Calculated properties

compound & symmetry & case & theory & remark & result \\
\hline
BiSbO4 & Cmmm & (001) plane strained biaxially by -1.6% & r2SCAN+SOC & - & mean electron mass 0.38 electron masses \\
TiMoH & Cm & - & PET-OMat-S (machine-learned potential) & without LO-TO splitting & top optical phonon 1770 cm⁻¹ \\
Ta2O5 & Pmm2 & -2% biaxial strain in the (001) plane & r2SCAN meta-GGA & - & mean electron mass 0.60 electron masses \\
Cs2LiV3F12 & R-3m & - & r2SCAN meta-GGA & - & largest spin moment on one atom 1.890 μB \\